Ag2CaSe4 (space group I4_1/a, #88)
functional: DFT-LDA
density of states within about 0.4 eV of the Fermi energy: 0.344 states/eV per atom

CaF5Zn (space group C2/c, #15)
functional: r2SCAN meta-GGA
density of states within about 0.4 eV of the Fermi energy: 0.553 states/eV per atom
VRH shear modulus G: 24.49 GPa
Young's modulus (Voigt–Reuss–Hill average): 66.30 GPa
isotropic Poisson ratio (VRH): 0.353
longitudinal sound speed in the polycrystalline material: 5.683 km s⁻¹
S-wave velocity of the polycrystalline material: 2.707 km s⁻¹